DFT results

compound & system & functional & remark & stiffened longitudinal acoustic velocity along c [km/s] \\
\hline
O-doped wurtzite Ga$_{0.75}$Sc$_{0.25}$N with O on 12.5% of anion sites and charge-compensating vacancies on 4.17% of cation sites & zero external stress, random alloy modelled by one Ga$_{34}$Sc$_{12}$N$_{42}$O$_6$ SQS & r²SCAN+rVV10 & not checked against measurements & 7.10 \\